- Y4Si3 (No. 220), neutral interstitial O atom, simulation box of 28 atoms: DFT (PBEsol) (remark: doubtful: the average over energy may be far from the value at the Fermi level itself, and can even change the other way) density of states N(E) averaged over approximately E_F ± 0.4 eV 0.409 states/eV per atom